Crystal; Symmetry; Method; Result; measured
Sr₄Co₃RhO₁₂; No. 1; r²SCAN+U; "mass per unit volume 5.72 g/cc; energy above the convex hull of competing phases 13 meV atom⁻¹"; -
TlLaTe₂; No. 160; r2SCAN; "mass per unit volume 6.39 g/cc; energy above the convex hull of competing phases 28 meV atom⁻¹"; -
BaP6Te; P21/m; r2SCAN; "mass per unit volume 3.06 g/cc; energy above the convex hull of competing phases 154 meV atom⁻¹; cohesive energy 3.45 eV per atom"; -
Li₂PdF₄; No. 14; r2SCAN; "mass per unit volume 3.79 g/cc; cohesive energy 3.90 eV per atom"; -
UNbN₂; No. 166; r2SCAN; "mass per unit volume 11.95 g/cc; energy above the convex hull of competing phases 80 meV atom⁻¹; cohesive energy 6.80 eV per atom; DOS at E_F 0.46 per eV per atom"; -
Eu3SbN; Pm-3m; r2SCAN; "mass per unit volume 7.79 g/cc; cohesive energy 4.01 eV per atom; DOS at E_F 0.60 per eV per atom"; -
indium molybdate (In₂Mo₃O₁₂); No. 146; r2SCAN; "mass per unit volume 3.39 g/cc; cohesive energy 5.27 eV per atom"; -
Na₂₃Tb₃Mn₁₀O₃₆; No. 1; r²SCAN+U; "mass per unit volume 4.55 g/cc; energy above the convex hull of competing phases 50 meV atom⁻¹"; -
YBiSe₃; No. 160; PBE; "mass per unit volume 5.76 g/cc; energy above the convex hull of competing phases 34 meV atom⁻¹; cohesive energy 4.04 eV per atom"; -
Cs3MnBr5; Cmcm; r²SCAN+rVV10; "mass per unit volume 4.44 g/cc; energy above the convex hull of competing phases 53 meV atom⁻¹; cohesive energy 3.23 eV per atom"; Cs3MnBr5 (Cs3CoCl5 type, I4/mcm): density 3.95 g/cm³ (X-ray density, X-ray powder diffraction)
Mg₂NiMn₃O₈; No. 12; r2SCAN; "mass per unit volume 4.55 g/cc; energy above the convex hull of competing phases 44 meV atom⁻¹; cohesive energy 5.08 eV per atom"; -
EuScO3; R3c; r2SCAN; "mass per unit volume 6.22 g/cc; energy above the convex hull of competing phases 33 meV atom⁻¹; cohesive energy 6.41 eV per atom"; -
SrRu₂GeSi; No. 43; PBE; "mass per unit volume 6.41 g/cc; energy above the convex hull of competing phases -4 meV atom⁻¹; cohesive energy 5.26 eV per atom; DOS at E_F 0.23 per eV per atom"; -
TiW₄C₅; No. 166; PBE; "mass per unit volume 13.54 g/cc; energy above the convex hull of competing phases 14 meV atom⁻¹; cohesive energy 8.09 eV per atom; DOS at E_F 0.21 per eV per atom"; -
Na3MoO3F3; R3; PBE; "mass per unit volume 3.22 g/cc; energy above the convex hull of competing phases -20 meV atom⁻¹; cohesive energy 4.68 eV per atom"; -
Mg2MnH7; Fmm2; r2SCAN; "mass per unit volume 2.53 g/cc; cohesive energy 2.51 eV per atom"; -